Calculated properties

r²SCAN on r²SCAN+rVV10 geometries predicts that the 180° domain wall parallel to (10-10) in Al₀.₉₅₄B₀.₀₄₆N (wurtzite, P6_3mc) (IDB* boundary (zigzag), random-alloy model with 216 sites, one configuration only) (remark: not checked against measurements) has a domain wall energy of 232 mJ/m² and a mean E_b for domain wall motion by one step, wall kept flat of 531 mJ/m².